r2SCAN predicts that a Ga atom (bonded to 5 O; 3.34 Å from the defect) at interstitial H (charge +1; as a hydroxyl; nearest metals Ga at 2.3 Å, Ga at 2.4 Å, Ga at 2.7 Å, Ga at 2.7 Å and Ga at 3.0 Å) in amorphous Ga2O3 (remark: not checked against measurements; a learned potential made the glass; without the cell's charged background, about 0.2 eV higher per unit of positive charge; with the core hole its sign may differ) has an initial-state Ga 1s core-level binding energy shift relative to the Ga average in the defect-free film of -0.14 eV and an initial-state gallium 1s core-electron binding energy minus that of the same atom without the defect of 0.07 eV. r2SCAN gives a Ga atom (bonded to 5 O; to 6 O without the defect; 2.30 Å from the defect) at an O vacancy (charge 0; the missing O was bonded to 1 In, 2 Ga and 1 Zn; nearest metals Ga at 1.5 Å, Zn at 1.7 Å, Ga at 2.3 Å, In at 2.3 Å and Ga at 3.5 Å) in amorphous 1:4:1 indium-gallium-zinc oxide (remark: not checked against measurements; a learned potential made the glass; with the core hole its sign may differ) an initial-state Ga 1s core-level binding energy shift relative to the Ga average in the defect-free film of 0.25 eV and an initial-state gallium 1s core-electron binding energy minus that of the same atom without the defect of 0.35 eV. r2SCAN predicts that a Ga atom (bonded to 5 O; 2.82 Å from the defect) at interstitial H (charge -1; as a hydroxyl; nearest metals Ga at 2.2 Å, In at 2.6 Å, Ga at 2.8 Å, Ga at 2.8 Å and Ga at 3.1 Å) in non-crystalline In-Ga oxide of metal composition In:Ga = 1:5 (remark: not checked against measurements; a learned potential made the glass; metals trap two of the electrons, and in HSE06 such forms are almost never as stable as charge +1; includes a lasting rearrangement of the glass; without the cell's charged background, about 0.2 eV higher per unit of positive charge; with the core hole its sign may differ) has an initial-state Ga 1s core-level binding energy shift relative to the Ga average in the defect-free film of 0.45 eV and an initial-state gallium 1s core-electron binding energy minus that of the same atom without the defect of 0.14 eV. r2SCAN predicts that a Ga atom (bonded to 4 O; 3.61 Å from the defect) at an O vacancy (charge 0; the missing O was bonded to 3 Ga; nearest metals Ga at 1.4 Å, Ga at 1.6 Å, Ga at 2.6 Å, Ga at 3.3 Å and Ga at 3.3 Å) in non-crystalline Ga-Zn oxide of metal composition Ga:Zn = 5:1 (remark: not checked against measurements; a learned potential made the glass; includes a lasting rearrangement of the glass; with the core hole its sign may differ) has an initial-state Ga 1s core-level binding energy shift relative to the Ga average in the defect-free film of 0.20 eV and an initial-state gallium 1s core-electron binding energy minus that of the same atom without the defect of -0.20 eV.